First-principles data

compound	space group	method	spin magnetic moment of O [Bohr magnetons]
tetragonal cesium superoxide	-	vdW-DF3-opt2	0.32
tetragonal potassium superoxide	I4/mmm, No. 139	RPBE	0.32